[BEEF-vdW on rev-vdW-DF2 geometries] bare Cu(100) substrate, ordered monolayer of the thiol C18H38S (R-SH → RS* + ½ H2, R = octadecyl), 3.94 molecules/nm², 1 per cell (remark: not checked against measurements; without the metal adatoms that real thiolates bind): monolayer formation energy per molecule from the uncoated substrate and the vapor (negative values favorable) = -2.13 eV
[r2SCAN+rVV10 on rev-vdW-DF2 geometries] bare Mo(110) substrate, ordered monolayer of the phosphonic acid C10H6F17O3P (R-PO(OH)2 → RPO3* + H2, R = 1H,1H,2H,2H-perfluorodecyl), 2.38 molecules/nm², 1 per cell (remark: not checked against measurements): monolayer formation energy per molecule from the uncoated substrate and the vapor (negative values favorable) = -4.20 eV, Φ_bare = 4.76 eV
[r2SCAN+rVV10 on rev-vdW-DF2 geometries] bare W(110) substrate, ordered monolayer of the carboxylic acid C7H6O2 (R-COOH → RCOO* + ½ H2, R = phenyl), 3.54 molecules/nm², 1 per cell (remark: not checked against measurements; a carboxylate has bent over, and binds through its carbon too): monolayer formation energy per molecule from the uncoated substrate and the vapor (negative values favorable) = -2.70 eV
[optB88-vdW on rev-vdW-DF2 geometries] bare m-HfO2(001) surface, ordered monolayer of the sulfonic acid C18H38O3S (R-SO3H → RSO3* + H*, R = octadecyl, H* on a surface anion), 2.53 molecules/nm², 2 per cell (remark: not checked against measurements; includes a rearrangement of the surface): monolayer formation energy per molecule from the uncoated substrate and the vapor (negative values favorable) = -5.03 eV